Simulation summary

We ran r2SCAN meta-GGA on neutral antisite silicon on the iridium sublattice in Ti3IrSi4 in Pm (32-atom cell, μi = μi(pure element)) and found that its E_f is 2.74 eV.

When a neutral carbon vacancy in alpha-YC2 (24-site supercell, μ_C at the C-rich limit) is calculated with PET-MAD-S 1.6 (machine-learned potential), the E_f is 0.75 eV.

We ran GGA-PBEsol on a neutral Pb-on-S antisite in Pb3CdSSe3 in R3m (32-atom cell, from the pure elements) and found that its E_f is 3.00 eV.

We ran r2SCAN meta-GGA on a neutral indium vacancy in CuAu-I ordered InGaAs2 (32-atom cell, μi = μi(pure element)) and found that its E_f is 3.62 eV.

When a neutral scandium vacancy (site 1 of 3) in Sc5InN6 in P-3m1 (36-atom cell, μi = μi(pure element)) is calculated with SevenNet-0 (machine-learned potential), the E_f is 7.13 eV.

We ran PET-OMat-S (machine-learned potential) on the neutral lanthanum self-interstitial in LaFeSi in P4/nmm (24-atom cell, μi = μi(pure element)) and found that its E_f is 2.78 eV.

We ran GGA-PBE on a neutral N vacancy (site 2 of 2) in Hf5CN4 in Immm (30-atom cell, from the pure elements) (remark: doubtful: it includes the strain energy of another functional's geometry) and found that its E_f is 3.60 eV.

When neutral antisite bismuth on the selenium sublattice (6-fold site) in laitakarite (Bi4Se3) (28-site supercell, μ_Se at the Se-rich limit) is calculated with PBE+D3 (remark: doubtful: it includes the strain energy of another functional's geometry), the E_f is 1.92 eV.